Computed values

compound & functional & remark & ΔE_sub of Co relative to the most stable Co state there [eV] & ΔE(Co_Rh–V_Rh) vs. the lowest-energy Co configuration there [eV] & energy of interstitial or interstitialcy Co above the most favourable Co configuration there [eV] \\
\hline
GB diffusion of Co in the Σ5 (210)[001] symmetric tilt GB of fcc Rh & RPBE & the same calculation in r2SCAN missed its lab check & 0.00 & 1.04 & 0.32 \\